First-principles data

- hafnium zirconium titanium nitride HfZrTi4N6 [C2/m, #12], (100) surface plane, 13.8 Å thick film: DFT-PBEsol electronic DOS in a window of about ±0.2 eV centered on the Fermi energy 0.379 states/eV per atom
- intermetallic Ni3In2Bi2 [C2/m, #12], (001) surface plane, 10.2 Å thick film: vdW-DF-C09 electronic DOS in a window of about ±0.2 eV centered on the Fermi energy 0.643 states/eV per atom
- PtNiGeSi [P4mm, #99]: DFT-r2SCAN electronic DOS in a window of about ±0.2 eV centered on the Fermi energy 0.242 states/eV per atom, average Fermi velocity 6.482 10⁵ m/s
- AuBiAsBr [R3m, #160]: PBE+D3(BJ) electronic DOS in a window of about ±0.2 eV centered on the Fermi energy 0.140 states/eV per atom
- TiAu2, (001) film, about 13 Å thick, with Pd for the outermost Au: LDA (VWN) electronic DOS in a window of about ±0.2 eV centered on the Fermi energy 0.999 states/eV per atom, maximum local spin moment 0.000 μB
- hcp La, (0001) surface plane, 8.9 Å thick film: DFT-PBEsol electronic DOS in a window of about ±0.2 eV centered on the Fermi energy 2.366 states/eV per atom
- L10 NiCu [P4/mmm, #123], (110) surface plane, 3.5 Å thick film: BLYP (remark: doubtful) electronic DOS in a window of about ±0.2 eV centered on the Fermi energy 1.896 states/eV per atom
- vanadium silicide VSi [Amm2, #38], (010) surface plane, 9.0 Å thick film: revPBE electronic DOS in a window of about ±0.2 eV centered on the Fermi energy 0.637 states/eV per atom
- intermetallic SnBi [I-4m2, #119], (100) surface plane, 15.5 Å thick film: DFT-PBE electronic DOS in a window of about ±0.2 eV centered on the Fermi energy 0.528 states/eV per atom
- PbGe [F-43m], (110) surface, 11.4 Å film: DFT-PBE (remark: doubtful) electronic DOS in a window of about ±0.2 eV centered on the Fermi energy 0.266 states/eV per atom
- TlGaSeTe [R3m, #160]: DFT (LDA) (remark: doubtful) electronic DOS in a window of about ±0.2 eV centered on the Fermi energy 0.100 states/eV per atom
- rutile WO2, (001) surface plane, 5.4 Å thick film: DFT-PBE electronic DOS in a window of about ±0.2 eV centered on the Fermi energy 0.189 states/eV per atom
- MoWSi4 [Cmmm], (010) surface, 11.7 Å film: optB86b-vdW electronic DOS in a window of about ±0.2 eV centered on the Fermi energy 0.386 states/eV per atom
- Nb4As3P [Cm, #8], (010) surface plane, 5.1 Å thick film: DFT-r2SCAN electronic DOS in a window of about ±0.2 eV centered on the Fermi energy 0.687 states/eV per atom
- NbWGe2Si2 [Cm, #8], (010) surface plane, 8.2 Å thick film: r2SCAN+rVV10 electronic DOS in a window of about ±0.2 eV centered on the Fermi energy 0.559 states/eV per atom
- MnP-type IrSi, (100) surface plane, 11.1 Å thick film: DFT-PBE electronic DOS in a window of about ±0.2 eV centered on the Fermi energy 0.635 states/eV per atom
- barium silicide BaSi2 [P6/mmm, #191], (11-20) surface plane, 10.2 Å thick film: DFT-PBE electronic DOS in a window of about ±0.2 eV centered on the Fermi energy 0.305 states/eV per atom
- face-centered cubic Li, (001) surface plane, 4.3 Å thick film: DFT-r2SCAN electronic DOS in a window of about ±0.2 eV centered on the Fermi energy 0.561 states/eV per atom
- NiAs-type VP, (10-10) surface plane, 13.6 Å thick film: DFT-PBEsol electronic DOS in a window of about ±0.2 eV centered on the Fermi energy 0.852 states/eV per atom
- CoNiCu2Al6 [P3m1], (11-20) surface, 4.0 Å film: DFT (LDA) electronic DOS in a window of about ±0.2 eV centered on the Fermi energy 0.698 states/eV per atom
- Ag, (0001)-oriented film, approx. thickness 7 Å, Cu instead of the outermost Ag: DFT-PBEsol electronic DOS in a window of about ±0.2 eV centered on the Fermi energy 0.350 states/eV per atom
- Mo, (001) surface plane, 7.9 Å thick film: WC electronic DOS in a window of about ±0.2 eV centered on the Fermi energy 1.420 states/eV per atom
- tin germanide SnGe [P63/mmc, #194], (10-10) surface plane, 13.3 Å thick film: PBE+D3 (remark: doubtful) electronic DOS in a window of about ±0.2 eV centered on the Fermi energy 0.450 states/eV per atom
- thallium gold phosphide TlAuP2 [R3m, #160], (11-20) surface plane, 6.1 Å thick film: DFT-r2SCAN electronic DOS in a window of about ±0.2 eV centered on the Fermi energy 0.332 states/eV per atom